optB88-vdW//r²SCAN+rVV10 gives WF6 adsorbed on a full inhibitor layer of bis(dimethylamino)dimethylsilane (bound by SiMe2(NMe2)2 + H* → SiC4H12N* + C2H7N; 1.8 per nm²), less one molecule per cell, on amorphous Al2O3 with 7.2 OH per nm² (1.11 nm² cell) (remark: not checked against measurements; includes a rearrangement of the surface; one patch of a glass that a learned potential made; the slab has a lower form) a molecular adsorption energy (negative if bound) of -0.92 eV.
optB88-vdW//r²SCAN+rVV10 gives tricarbonyl(trimethylenemethane)ruthenium adsorbed on amorphous WO3 with 4.1 OH per nm² (a model of tungsten's native oxide) (1.46 nm² cell) (remark: not checked against measurements; one patch of a glass that a learned potential made) a molecular adsorption energy (negative if bound) of -0.84 eV.
rev-vdW-DF2//r²SCAN+rVV10 predicts that bis(cyclopentadienyl)ruthenium adsorbed on a full inhibitor layer of butanal (bound by butanal → C4H7O* + ½ H2; 3.8 per nm²), less one molecule per cell, on clean ruthenium (0001) surface (1.57 nm² cell) (remark: not checked against measurements) has a molecular adsorption energy (negative if bound) of -0.78 eV.
HSE06-D3(BJ)//r²SCAN+rVV10 predicts that bis(ethylbenzene)molybdenum adsorbed on a full inhibitor layer of butanal (bound by butanal → C4H8O*; 0.9 per nm²) on amorphous Si3N4, surface groups: 4.3 NH2/nm² + 4.3 NH/nm² (1.16 nm² cell) (remark: not checked against measurements; crowded by its periodic images; one patch of a glass that a learned potential made; the slab has a lower form) has a molecular adsorption energy (negative if bound) of -1.27 eV.
r²SCAN+rVV10 gives MoCl5 adsorbed on a full inhibitor layer of butanethiol (bound by BuSH + OH* → C4H9S* + H2O; 3.3 per nm²) on amorphous HfO2 film surface with an areal OH density of 6.7/nm² (1.19 nm² cell) (remark: not checked against measurements; includes a rearrangement of the surface; one patch of a glass that a learned potential made) a molecular adsorption energy (negative if bound) of -1.63 eV.
rev-vdW-DF2//r²SCAN+rVV10 gives MoOF4 adsorbed on a full inhibitor layer of acetylacetone (enol) (bound by Hacac → C5H7O2* + ½ H2; 3.4 per nm²) on clean TiN(100) (1.78 nm² cell) (remark: not checked against measurements; its electronic state is in doubt; the adsorbed precursor is ionized, so this holds only at about one per cell) a molecular adsorption energy (negative if bound) of -1.43 eV.
optB88-vdW//r²SCAN+rVV10 predicts that Mo(CO)6 adsorbed on a full inhibitor layer of (dimethylamino)trimethylsilane (bound by SiMe3(NMe2) → SiC5H14N* + ½ H2; 2.0 per nm²) on bare Mo(110) (1.54 nm² cell) (remark: not checked against measurements; it binds more strongly between the inhibitors; its electronic state is in doubt) has a molecular adsorption energy (negative if bound) of -0.43 eV.
r²SCAN+rVV10 predicts that HfCl4 adsorbed on a full inhibitor layer of butanethiol (bound by BuSH + OH* → C4H9S* + H2O; 3.0 per nm²), less one molecule per cell, on hydroxylated monoclinic ZrO2(-111) with 4.5 bridging OH nm⁻² (1.33 nm² cell) (remark: not checked against measurements) has a molecular adsorption energy (negative if bound) of -2.77 eV.
rev-vdW-DF2//r²SCAN+rVV10 predicts that tetrakis(dimethylamido)zirconium adsorbed on Cu2O(100) with 5.6 bridging OH per 100 Å² (model for the native oxide on copper) (1.43 nm² cell) (remark: not checked against measurements; includes a rearrangement of the surface) has a molecular adsorption energy (negative if bound) of -1.17 eV.
optB88-vdW//r²SCAN+rVV10 gives bis(cyclopentadienyl)ruthenium adsorbed on a full inhibitor layer of pyridine (bound by pyridine → C5H4N* + ½ H2; 4.7 per nm²) on clean copper (111) surface (1.48 nm² cell) (remark: not checked against measurements) a molecular adsorption energy (negative if bound) of -0.71 eV.
optB88-vdW//r²SCAN+rVV10 predicts that acetylacetone (enol) adsorbed on Mo native oxide, modeled as a-MoO3 with 4.1 OH/nm² (1.46 nm² cell) (remark: not checked against measurements; a structure isn't fully relaxed; one patch of a glass that a learned potential made) has a molecular adsorption energy (negative if bound) of -1.15 eV.
optB88-vdW//r²SCAN+rVV10 predicts that tetrakis(dimethylamido)zirconium adsorbed on a full inhibitor layer of acetic acid (bound by AcOH → C2H3O2* + ½ H2; 7.4 per nm²) on clean tungsten (110) surface (1.48 nm² cell) (remark: not checked against measurements) has a molecular adsorption energy (negative if bound) of -0.78 eV.
ωB97M-V//r²SCAN+rVV10 gives MoO2Br2 adsorbed on amorphous TiO2 with 4.1 OH per nm² (1.46 nm² cell) (remark: not checked against measurements; one patch of a glass that a learned potential made) a molecular adsorption energy (negative if bound) of -1.38 eV.
r²SCAN+rVV10 gives MoO2Cl2 adsorbed on (0001) face of 4H-SiC with a single OH on every outermost silicon (0.98 nm² cell) (remark: not checked against measurements; on the hexagonally stacked one of this polytype's two terraces) a molecular adsorption energy (negative if bound) of -0.45 eV.
optB88-vdW//r²SCAN+rVV10 gives tris(dimethylamino)(methyl)silane adsorbed on methylated a-SiO2 representing SiOCH, with surface densities of 2.8 nm⁻² for Si-CH3 and 1.4 nm⁻² for OH (1.45 nm² cell) (remark: not checked against measurements; one patch of a glass that a learned potential made; the slab may have a lower form) a molecular adsorption energy (negative if bound) of -1.08 eV.
rev-vdW-DF2//r²SCAN+rVV10 predicts that PH3 adsorbed on amorphous Si2N2O with 1.7 NH2, 3.4 OH and 3.4 NH per nm² (1.18 nm² cell) (remark: not checked against measurements; one patch of a glass that a learned potential made; the slab has a lower form) has a molecular adsorption energy (negative if bound) of -0.31 eV.